Computed values

* the Σ11 (332)[1-10] symmetric tilt grain boundary in L12 Al3Sc: r²SCAN (remark: not checked against measurements; a lower structure may exist; may depend on the cell's size) work of separation, W_sep 2.03 J m⁻²
* (110) bcc Mo/(111) fcc Cu junction incorporating 45.2 interfacial O atoms per nm² of contact area, written bottom/top, 11:14 surface unit cells matched, mismatch strain up to 1.7%, each crystal twisted by 4° from the previous one (close-packed rows): RPBE (remark: the same calculation in r2SCAN missed its lab check; an idealized interface; a small or negative work is unsure; a lower structure may exist) lowest work of separation over all cuts 0.05 J m⁻²